compound	system	functional	result
gaseous ScEtCl2	-	PBE0-D3(BJ)	central-atom-to-ligand Sc-C distance 2.119 Å; central-atom-to-ligand Sc-Cl distance 2.303 Å; intrinsic atomic orbital charge on the central Sc 1.30 e; atoms-in-molecules (AIM) charge of the central Sc atom 1.92 e
gaseous Sc(vinyl)Cl2	name: dichloro(vinyl)scandium	ωB97X-D3(BJ)	r(Sc-C) (center to ligand) 2.097 Å; r(Sc-Cl) (center to ligand) 2.295 Å; θ_C-Sc-Cl 118 deg; Cl–Sc–Cl valence angle 123 deg
gaseous ScMe2(OH)	name: hydroxodimethylscandium	ωB97X-D3(BJ)	r(Sc-C) (center to ligand) 2.198 Å; Sc–O interatomic distance 1.867 Å; C–Sc–C valence angle 116 deg; θ_C-Sc-O 122 deg